Simulation summary

Calculations on a (0 1 0) slab of monoclinic ZrVS₄ (zirconium vanadium sulfide) (space group No. 7) (film thickness 18.1 Å) with DFT-HSE06 yield a net moment of 0.17 μB per atom.

Calculations on monoclinic Rh₆CoPt₂ intermetallic (space group No. 12) with DFT-r2SCAN yield a net moment of 0.51 μB per atom.

Calculations on a (1 1 0) slab of cubic HfCrRuAl intermetallic (space group No. 216) (film thickness 11.0 Å) with DFT-r2SCAN yield a net moment of 0.81 μB per atom.

With DFT-HSE06, we obtain for monoclinic Co₂Ge₃O₈ (space group No. 12) a net moment of 0.46 μB per atom.

Calculations on the (100) surface of YVGe (space group P4/nmm) (5.8 Å film) with DFT (LDA) yield a net moment of 0.00 μB per atom.

With DFT-r2SCAN, we obtain for a (0 1 0) slab of orthorhombic Nb₂TiVO₈ (niobium titanium vanadium oxide) (space group No. 65) (film thickness 10.0 Å) (remark: doubtful: the cells may differ in a second way, such as a distortion that only some of them made, so their differences needn't come from the stated change) a net moment of 0.19 μB per atom.

With DFT-r2SCAN, we obtain for a (1 0 0) slab of monoclinic Fe₁₀Si (iron silicide) (space group No. 12) (film thickness 14.9 Å) a net moment of 2.42 μB per atom.

With DFT-PBEsol, we obtain for a (10-10) slab of hexagonal Mg₂Co₃Ga intermetallic (space group No. 194) (film thickness 8.4 Å) a net moment of 0.58 μB per atom.